First-principles data

Calculations on the product complex of the gas-phase ligand exchange InCp + Al(CH3)3 → In(CH3) + Al(CH3)2Cp (S = 0) with PBE0-D3(BJ)//ωB97X-D3(BJ) (remark: not checked against measurements) yield an enthalpy at 298 K relative to the separated reactants of 47.0 kJ/mol.
With scalar-relativistic r2SCAN, we obtain for the Ca–Tl pair (neutral atoms, isolated) (for the lowest-energy unrestricted determinant found) an expectation value of S² (0.7 Å apart) of 3.76, an expectation value of S² (0.8 Å apart) of 3.76, an expectation value of S² (0.9 Å apart) of 0.76, an expectation value of S² (1 Å apart) of 0.76, an expectation value of S² (1.1 Å apart) of 0.76 and an expectation value of S² (1.2 Å apart) of 0.76.
Calculations on one H2O molecule in amorphous SiOₓ with x = 1.75 (modelled as Si40O70) (at one cell's bottleneck, in a ring of 7 Si and 5 O atoms, centred 1.97 Å from the nearest atom of the undisturbed glass, closest contact H to O 2.16 Å) with r2SCAN+rVV10 (remark: not checked against measurements; the glass is a bond-switching model) yield a barrier to permeation (highest point of the easiest path through the glass, relative to the free gas) of 0.50 eV, a barrier to diffusion (highest point of the easiest path through the glass, relative to the lowest site) of 1.20 eV and a zero-point correction to the barrier to permeation of 0.11 eV.
With transition-state theory on r2SCAN+rVV10, we obtain for the reaction Zr(NMe2)4 → C8H23N4Zr* + H* (by C-H scission, with the H going to the surface's N; Zr(NMe2)4 = tetrakis(dimethylamido)zirconium) on bare TiN(100) surface (10 Pa gas pressure, 1.16 nm² cell) (remark: this method missed its lab check on sticking probabilities; with estimated vibrations) a log10 of the prefactor of the reaction from the adsorbed state in s⁻¹ (250 °C) of 12.3 and a log10 of the rate constant of the reaction from the adsorbed state in s⁻¹ (250 °C) of 0.9.
With r2SCAN-D4//ωB97X-D3(BJ), we obtain for the gas-phase dissociative electron attachment e⁻ + HfCl(OEt) → Hf(OEt) + Cl⁻ (remark: not checked against measurements; the spin-orbit correction may lower a closed shell slightly too much) a thermochemical threshold energy at 0 K of 1.71 eV.
Calculations on gaseous TiCl3(NHtBu) (name: (tert-butylamido)trichlorotitanium) with ωB97X-D3(BJ) yield a largest Cl-Ti-N angle of 110 degrees.
Calculations on pseudomorphic Co on Cu(100) with PBEsol (remark: the same calculation in r2SCAN+rVV10 missed its lab check on wetting) yield an energy per atom to add monolayer 1 from the unstrained bulk metal (negative if it wets) of 0.73 eV, an energy per atom to add monolayer 2 from the unstrained bulk metal of -0.09 eV, an energy per atom to add monolayer 3 from the unstrained bulk metal of 0.09 eV, a change in surface energy from the first monolayer, against the bulk metal of 1.84 J/m², a binding energy per atom of the first monolayer against free atoms (positive if bound) of 5.09 eV and an energy per atom to bury the first monolayer under the substrate's top layer of -0.32 eV.
Calculations on H2O* + Br* → HBr* + OH* on Mo(321) with r2SCAN+rVV10//rev-vdW-DF2 (remark: the same calculation in rev-vdW-DF2 missed its lab check) yield an activation barrier from the separately adsorbed reactants of 1.20 eV.